Calculated properties

When Ag2Au6In [No. 12] is calculated with GGA-PBEsol, the volume is 17.3 Å³/atom.

We ran r²SCAN+rVV10 on the (100) surface of TlSe-type GaInTe2 (t_film = 16.5 Å) and found that its calculated smallest direct gap is 0.251 eV.

When neutral interstitial C (C_i) in B2CNiRhY [No. 119] (30-atom supercell) is calculated with vdW-DF2, the density of states within about 0.4 eV of the Fermi level is 0.290 states/eV per atom.

We ran GGA-PBEsol on Br substituting for Se in YAgOSe [R-3m] (1 in 8) and found that its calculated gap between filled and empty levels is 0.000 eV.

We ran SG4 on Bi substituting for Sn in TiSn2PtS8 [P-3m1] (1 in 6) (remark: doubtful: it includes the strain energy of another functional's geometry) and found that its substitution energy is 1.50 eV.

When CuS4Se4Zr4 [No. 216] is calculated with TM, the density of states within about 0.4 eV of the Fermi level is 0.315 states/eV per atom.

We ran r²SCAN+rVV10 on the (001) surface of PoY [No. 225] (t_film = 9.4 Å) (remark: doubtful) and found that its work function is 2.86 eV.

When Li2B4O7 [I41cd] is calculated with DSH, the calculated widest gap near the Fermi level is 10.19 eV and the calculated gap between filled and empty levels is 10.19 eV. Experimentally, it has an optical gap of 7.3 eV (absorption edge).

When a neutral Sb vacancy (V_Sb) in AuCs2Sb [No. 63] (32-atom supercell, elemental reference states) is calculated with GGA-PBEsol, the formation energy is 2.51 eV.

When Rh2AgSi [P4/mmm] is calculated with HSE (remark: doubtful: it includes the strain energy of another functional's geometry), the formation energy is -0.61 eV/atom.

When B replacing Si (B_Si) (next to 2 Ge and 2 Si) in GeSi2Sn [No. 25] (25% B doping, +1.5% biaxial strain in the (001) plane ({001} in the parent tetragonal cell)) is calculated with AM05, the calculated gap between filled and empty levels is 0.000 eV.

We ran r²SCAN+SOC on Ga substituting for Cd in CdF2 [P42/mnm] (1 in 8) and found that its substitution energy is 0.07 eV.